Simulation summary

HSE06 predicts that Ga₂SeS₄ [I4/m] has a calculated density of 3.656 g/cc, a lattice parameter a of 7.131 Å, a lattice parameter c of 6.192 Å, an average bond length from Se to its 3 closest atoms of 2.512 Å and an average bond length from S to its 3 closest atoms of 2.368 Å.
PBEsol predicts that In₃GaSb₂As₂ [Amm2] has a calculated density of 5.317 g/cc, a mean NN distance of 2.607 Å, a lattice parameter a of 4.396 Å, a unit-cell edge length b of 10.58 Å, a lattice parameter c of 10.84 Å and an average bond length from As to its 4 closest atoms of 2.606 Å.